TiVSiGe (#25), tantalum replacing titanium (next to 4 Ge, 2 Si and 6 Ti), on 1 of 8 sublattice sites / DFT (PBE) / density of states within about 0.4 eV of the Fermi level: 0.683 states/eV per atom
MnFePtNi5 (Pmm2) / DFT (r2SCAN) / density of states within about 0.4 eV of the Fermi level: 0.510 states/eV per atom / spin polarisation near the Fermi level: -36.77 % / largest spin moment on one atom: 3.673 μB
W₃Pd₃Si₂Ge (#174) / DFT (LDA) / density of states within about 0.4 eV of the Fermi level: 0.623 states/eV per atom / energy of mixing from WPdGe and WPdSi in the P-62m structure: -0.068 meV/atom
purple plague (AuAl2) (Fm-3m), Cu substituting for Au, 1 in 16 / DFT (LDA) (remark: doubtful) / density of states within about 0.4 eV of the Fermi level: 0.336 states/eV per atom
orthorhombic Mo₂C / WC / density of states within about 0.4 eV of the Fermi level: 0.557 states/eV per atom
AgZn (#166) / LAK / density of states within about 0.4 eV of the Fermi level: 0.256 states/eV per atom
TiMoN (C2/c), O substituting for N, 1 in 10 / DFT (PBEsol) / density of states within about 0.4 eV of the Fermi level: 0.560 states/eV per atom
BaEuTi₂O₆ (#123) / DFT (r2SCAN) / density of states within about 0.4 eV of the Fermi level: 0.496 states/eV per atom / spin polarisation near the Fermi level: 65.24 % / largest spin moment on one atom: 6.392 μB
Cu₂SeBr (#160), chlorine replacing bromine, x_Cl = 14.3% / DFT (r2SCAN) / density of states within about 0.4 eV of the Fermi level: 0.533 states/eV per atom
ordered FeSn₀.₁₂₅Ge₀.₁₂₅Si₀.₇₅ (#146) / PBE+rVV10L / density of states within about 0.4 eV of the Fermi level: 0.740 states/eV per atom / spin polarisation near the Fermi level: -44.11 % / largest spin moment on one atom: 1.816 μB
Pb3Si2C3, As substituting for Pb (next to 1 C) in a sheet, 8.33% As / optB88-vdW / density of states within about 0.4 eV of the Fermi level: 0.213 states/eV per atom
Zr4Al2CN (P-3m1), P substituting for C, 1 in 4 / SCAN / density of states within about 0.4 eV of the Fermi level: 0.366 states/eV per atom
Sn₃CuO₄ (#99), indium replacing copper, on 1 of 4 sublattice sites / DFT (r2SCAN) / density of states within about 0.4 eV of the Fermi level: 0.173 states/eV per atom
ordered Zr₀.₅Ti₀.₅SeTe, iodine replacing selenium (next to 2 Ti and 1 Zr) in a sheet, x_I = 25% / DFT (PBEsol) / density of states within about 0.4 eV of the Fermi level: 0.459 states/eV per atom
Pd₂In₂Bi (#156), lead replacing indium (site 4 of 4), x_Pb = 8.33% / DFT (r2SCAN) / density of states within about 0.4 eV of the Fermi level: 0.392 states/eV per atom
TaIrSi (#62) / SCAN / density of states within about 0.4 eV of the Fermi level: 0.272 states/eV per atom